The (100) surface of Y$_{12}$Cu$_{5}$In in Immm was studied in r²SCAN, where its electron work function equals 3.0 eV.
Within r²SCAN, the (101) surface of Ho$_{6}$TlGa$_{2}$ in Immm is found to have an electron work function of 3.8 eV.
The (210) surface of CsCl-type NdZn was studied in r²SCAN, where its electron work function equals 3.1 eV.
Within r²SCAN, the (111) surface of Ta$_{2}$PtBe$_{2}$ in P4/mbm is found to have an electron work function of 4.4 eV.